Calculated properties

| compound | functional | remark | harmonic vibrational heat capacity per unit mass at 100 K [kJ/(kg K)] | harmonic vibrational heat capacity per unit mass at 150 K [kJ/(kg K)] | harmonic vibrational heat capacity per unit mass at 200 K [kJ/(kg K)] | harmonic vibrational heat capacity per unit mass at 250 K [kJ/(kg K)] | harmonic vibrational heat capacity per unit mass at 300 K [kJ/(kg K)] | harmonic vibrational heat capacity per unit mass at 400 K [kJ/(kg K)] |
|---|---|---|---|---|---|---|---|---|
| a-AlSiON (20.2 at.% Al, 20.2 at.% Si, 36.9 at.% O and 22.6 at.% N) | r2SCAN+rVV10 | a learned potential made the glass | 0.210 | 0.372 | 0.517 | 0.640 | 0.741 | 0.889 |
| a-SiON (37.3 at.% Si, 38.9 at.% O and 23.8 at.% N) | r2SCAN+rVV10 | a learned potential made the glass; the cells have voids | 0.209 | 0.362 | 0.497 | 0.613 | 0.712 | 0.863 |